DFT results

Experimentally, AuCd (trigonal, P31m) has a density of 14.02 g/cm³ (298 K, X-ray density, X-ray diffraction). Within PBEsol, B2 AuCd is found to have a density of 14.07 g/cm³, an energy above competing phases of 9 meV/atom and a states at Fermi level of 0.25 per eV per atom.